First-principles data

When MgRh5Al4 [P4/mmm] is calculated with r2SCAN, the ε″ (interband, 0.5 eV) is 38, the ε″ (interband, 0.75 eV) is 21, the ε″ (interband, 1 eV) is 23, the ε″ (interband, 1.25 eV) is 24, the ε″ (interband, 1.5 eV) is 22 and the ε″ (interband, 2 eV) is 18.
When monoclinic intermetallic CaNbAl$_{11}$ [C2/m, monoclinic] is calculated with r2SCAN, the unscreened plasma energy of the conduction electrons is 4.35 eV, the unscreened plasma energy (minimum over polarisation directions) is 3.47 eV, the energy of the lowest plasmon mode is 15.54 eV, the LSPR quality factor −ε′/ε″ (λ = 633 nm) is 0.35, the fraction of incident sunlight absorbed by an opaque specimen is 30 % and the daylight transmittance of a 10 nm film is 11 %.
We ran r2SCAN on tetragonal intermetallic La$_{15}$Y$_{4}$Sc [P4/mmm, tetragonal] and found that its logarithmic volume derivative of the magnetic moment is 2.21 and its bulk modulus is 25.6 GPa.
When triclinic C$_{11}$H$_{7}$Co$_{2}$N$_{3}$O$_{7}$ [P-1, triclinic] is calculated with r2SCAN+rVV10, the occupation n_2p per N atom is 3.6, the occupied N 2p band center relative to the valence band maximum is -5.41 eV, the occupation n_1s per H atom is 0.6 and the occupied H 1s band center relative to the valence band maximum is -7.30 eV.
When LaCuMg2S4 [Cmcm] is calculated with r2SCAN + spin-orbit coupling, the valence-band spin splitting Δ$_{v}$ is 0.00 meV, the spin-splitting parameter α of the valence band is 0.00 eV Å, the energy separation of the spin-split conduction bands is 0.00 meV and the spin-splitting coefficient α for conduction electrons is 0.00 eV Å.
When monoclinic BaCu$_{2}$F$_{8}$ (barium copper fluoride) [C2, monoclinic] is calculated with r2SCAN, the atomic volume is 15.5 Å³/atom.
We ran r2SCAN on tetragonal intermetallic NiRh$_{2}$Cu [P4mm, tetragonal] and found that its σ$_{abs}$/V for a small spherical nanoparticle in water at λ = 400–700 nm is 10 μm²/μm³ and its σ$_{abs}$/V for a small spherical nanoparticle in water at λ = 700–1350 nm is 2.0 μm²/μm³.
When monoclinic Sm$_{5}$O$_{10}$Se$_{2}$Cl$_{3}$ [C2/m, monoclinic] is calculated with r2SCAN shifted to the HSE06 gap, the static refractive index n(0) is 1.89, the ε$_{inf}$ is 3.59, the refractive index at 589 nm is 1.93, the Δn (long-wavelength limit) is 0.102, the Δn at 589 nm is 0.109 and the ν$_{d}$ is 41.
When monoclinic C$_{4}$H$_{4}$Br$_{2}$CuN$_{8}$O$_{6}$ [P2$_{1}$/c, monoclinic] is calculated with r2SCAN+rVV10, the principal component of the electric field gradient at the copper site is -13.8 ×10²¹ V/m², the electric field gradient asymmetry η at the copper nucleus is 0.14, the magnitude of the Cu quadrupole coupling constant is 73.4 MHz, the highest ν$_{NQR}$(Cu) is 36.8 MHz, the principal component of the electric field gradient at the bromine site is -45.3 ×10²¹ V/m² and the electric field gradient asymmetry η at the bromine nucleus is 0.08.
When tetragonal LiSr$_{2}$C$_{3}$H [P4/mbm, tetragonal] is calculated with r2SCAN + spin-orbit coupling, the r2SCAN gap with SOC is 1.59 eV.
We ran r2SCAN on the 99Ru Mössbauer spectrum of CoRuP [P4/nmm] and found that its δ(Ru) relative to metallic Ru is -0.65 mm/s, its e²qQ for Ru is -0.86 mm/s, its principal component of the electric field gradient at the ruthenium site is -11.1 ×10²¹ V/m² and its electric field gradient asymmetry η at the ruthenium nucleus is 0.00.
We ran r2SCAN on hexagonal Ba$_{5}$Al$_{5}$Ge (barium aluminum germanide) [P-6m2, hexagonal] and found that its bulk elastic modulus is 32 GPa.
We ran r2SCAN on orthorhombic Ga$_{2}$SrB$_{2}$O$_{7}$ [Cmcm, orthorhombic] and found that its electron DOS mass m$_{de}$ is 0.43 m₀, its N$_{c}$ at 300 K is 7.1e+18 cm^-3, its energy difference between the first and second conduction bands is 2.33 eV, its hole effective mass m$_{p}$* is 5.0 m₀, its hole density-of-states effective mass is 8.1 m₀ and its valence band effective density of states N$_{v}$ at 300 K is 5.8e+20 cm^-3.
We ran r2SCAN on hexagonal intermetallic La$_{2}$Zn$_{6}$Ga$_{3}$ [P-62m, hexagonal] and found that its occupation n_5d per La atom is 2.5, its occupied La 5d band center relative to the Fermi level is -2.17 eV, its occupation n_4f per La atom is 0.2, its occupied La 4f band center relative to the Fermi level is -1.37 eV, its occupation n_3d per Zn atom is 10 and its occupied Zn 3d band center relative to the Fermi level is -7.34 eV.
When orthorhombic Zr$_{3}$RuB$_{7}$ (zirconium ruthenium boride) [Cmcm, orthorhombic] is calculated with r2SCAN, the E$_{form}$ is -0.86 eV per atom.
When orthorhombic Al$_{3}$RhScY$_{2}$Si$_{2}$ [Amm2, orthorhombic] is calculated with r2SCAN, the bulk elastic modulus is 108 GPa.
When orthorhombic Y$_{3}$FeB$_{7}$ (yttrium iron boride) [Cmcm, orthorhombic] is calculated with r2SCAN, the logarithmic volume derivative of the magnetic moment is 3.32 and the bulk modulus is 169 GPa.
We ran r2SCAN on tetragonal Ti$_{6}$Sn$_{2}$O (titanium tin oxide) [I4/mmm, tetragonal] and found that its nearest-neighbour Ti–O distance is 2.14 Å and its nearest-neighbour Ti–Sn distance is 2.89 Å.
When Mg3Hf2 [R-3m] is calculated with r2SCAN, the computed band gap with SOC is 0.00 eV.
We ran r2SCAN+rVV10 on Fr2Ag2SeS [P21/m] and found that its nearest-neighbour Ag–S distance is 2.36 Å, its nearest-neighbour Ag–Se distance is 2.47 Å, its nearest-neighbour Fr–S distance is 3.52 Å and its nearest-neighbour Fr–Se distance is 3.59 Å.
We ran r2SCAN+U on orthorhombic CrK$_{2}$Cl$_{3}$F [Immm, orthorhombic] and found that its mean net atomic charge of K from Bader analysis is 0.86 e, its mean net atomic charge of Cr from Bader analysis is 1.51 e, its mean net atomic charge of Cl from Bader analysis is -0.81 e and its mean net atomic charge of F from Bader analysis is -0.81 e.
When AgMnAsS3 [P4322] is calculated with r2SCAN, the nearest-neighbour As–S distance is 2.25 Å, the nearest-neighbour Mn–S distance is 2.49 Å and the nearest-neighbour Ag–S distance is 2.60 Å.
We ran r2SCAN+U on Mn2Sc2O7 [Fd-3m] and found that its principal component of the electric field gradient at the manganese site is 3.64 ×10²¹ V/m², its electric field gradient asymmetry η at the manganese nucleus is 0.00, its magnitude of the Mn quadrupole coupling constant is 29.0 MHz, its highest ν$_{NQR}$(Mn) is 8.71 MHz, its principal component of the electric field gradient at the scandium site is -4.89 ×10²¹ V/m² and its electric field gradient asymmetry η at the scandium nucleus is 0.00.
We ran r2SCAN on monoclinic Ca$_{3}$Cu$_{3}$P$_{4}$O$_{16}$ [P2$_{1}$/c, monoclinic] and found that its 46 component of the elastic stiffness tensor in Voigt notation is -4.0 GPa.
We ran r2SCAN on tetragonal intermetallic TaWNi$_{14}$ [P4/mmm, tetragonal] and found that its μ_Ta is -0.05 μ_B and its μ_W is -0.06 μ_B.
We ran r2SCAN+rVV10 on triclinic C$_{4}$H$_{14}$N$_{16}$O$_{2}$ [P-1, triclinic] and found that its principal component of the electric field gradient at the oxygen site is 25.3 ×10²¹ V/m², its electric field gradient asymmetry η at the oxygen nucleus is 0.29, its magnitude of the O quadrupole coupling constant is 15.6 MHz and its highest ν$_{NQR}$(O) is 4.62 MHz.
When orthorhombic intermetallic Ti$_{6}$Co$_{5}$Ir [Immm, orthorhombic] is calculated with r2SCAN, the mean net atomic charge of Ti from Bader analysis is 1.36 e, the mean net atomic charge of Co from Bader analysis is -1.19 e and the mean net atomic charge of Ir from Bader analysis is -2.24 e.
We ran r2SCAN+rVV10 on trigonal Cs$_{2}$NaGaCl$_{6}$ (cesium sodium gallium chloride) [P-3m1, trigonal] and found that its nearest-neighbour Ga–Cl distance is 2.39 Å, its nearest-neighbour Na–Cl distance is 2.68 Å and its nearest-neighbour Cs–Cl distance is 3.58 Å.
When monoclinic CdP$_{2}$O$_{6}$ [C2/c, monoclinic] is calculated with r2SCAN, the 11 component of the elastic stiffness tensor in Voigt notation is 67.5 GPa, the 12 component of the elastic stiffness tensor in Voigt notation is 33.8 GPa, the 13 component of the elastic stiffness tensor in Voigt notation is 30.7 GPa, the 22 component of the elastic stiffness tensor in Voigt notation is 94.2 GPa, the 23 component of the elastic stiffness tensor in Voigt notation is 51.7 GPa and the 33 component of the elastic stiffness tensor in Voigt notation is 72.9 GPa.
We ran r2SCAN on triclinic TlGeBrF$_{6}$ [P1, triclinic] and found that its atomic volume is 15.4 Å³/atom.
We ran r2SCAN on monoclinic intermetallic Y$_{3}$CoSn$_{3}$ [C2/m, monoclinic] and found that its computed VBM–CBM gap is 0.00 eV.
When rhombohedral Li$_{4}$Pt$_{3}$O$_{8}$ (lithium platinum oxide) [R-3m, rhombohedral] is calculated with HSE06, the computed minimum direct band gap is 3.16 eV, the computed band gap with SOC is 3.21 eV and the computed smallest direct gap including spin–orbit coupling (SOC) is 3.22 eV.